Ag2Te3S (Cc), (010) surface, 18.1 Å film by DFT-HSE06 => theoretical E_gap 0.4 eV
SiGe₄C₃ (I4̄2m) by TASK => theoretical E_gap 0.8 eV
Sr₂Zn₂GeSn (112̄0) surface (P6̄m2), d_slab = 8.9 Å by DFT-HSE06 => theoretical E_gap 0.6 eV
IrSbAs (001) surface (P2₁/c), d_slab = 5.9 Å by DFT-HSE06 => theoretical E_gap 0.0 eV; vs expt.: bulk IrSbAs (phase not stated): band gap = 0.4 eV (ceramic, approximate thermal gap, sintered sample, data up to 800 K, resistivity versus temperature)
lutetium gallium oxide (LuGaO₃) (R3̄c) by DFT-HSE06 => theoretical E_gap 5.6 eV
cadmium zinc sulfide (CdZnS₂) (Pna2₁), (100) slab, d_slab = 10.2 Å by DFT-HSE06 => theoretical E_gap 2.8 eV
yttrium scandium nitride (YScN₂) (R3̄m), (101̄0) slab, d_slab = 3.8 Å by DFT-HSE06 => theoretical E_gap 2.3 eV
nickel tin antimonide (Ni₂SnSb) (Pmmn), (100) slab, d_slab = 11.9 Å by DFT-r2SCAN => theoretical E_gap 0.0 eV
La2Ru2Ir2As3P (C2) by HISS => theoretical E_gap 0.0 eV
Al2PSb (R3m) by DFT (LDA) => theoretical E_gap 0.4 eV
Ag2SnSe3 (Cmc21), (010) surface, 3.7 Å film by HSEsol => theoretical E_gap 1.8 eV; vs expt.: bulk Ag2SnSe3 (phase not stated): band gap = 0.81 eV (293 K, photoelectric measurements)
Zn₄STe₃ (100) surface (I4̄2m), d_slab = 11.8 Å by DFT-r2SCAN => theoretical E_gap 1.3 eV
FeRhAl₂ intermetallic (P4/mmm) by optB88-vdW => theoretical E_gap 0.0 eV
lanthanum iron aluminum oxide (LaFe₂AlO₆) (Imm2), (100) slab, d_slab = 11.1 Å by DFT-HSE06 => theoretical E_gap 2.2 eV
La3YAu4Ge4 (C2/m) by DFT-HSE06 => theoretical E_gap 0.0 eV
La₂Cu₂Ga intermetallic (Immm), (100) slab, d_slab = 4.3 Å by DFT-HSE06 => theoretical E_gap 0.0 eV